| Formula | Symmetry | System | Theory | Computed bandgap [eV] |
|---|---|---|---|---|
| monoclinic Cd5ZnS2Te4 | Cm, No. 8 | +3% biaxial strain parallel to (001), zero out-of-plane strain | MN15 | 2.0 |